In experiments on Ta3Pt (Pm-3n), the band gap is 0 eV (A15, a metal, no gap). At the N12-SX level, Cr3Si-type Ta$_3$Pt shows a computed E$_{gap}$ of 0.0 eV. At the HSEsol level, the In$_3$Ga$_2$P$_5$ (100) surface in Imm2, orthorhombic (8.0 Å thick) shows an EA of 3.9 eV.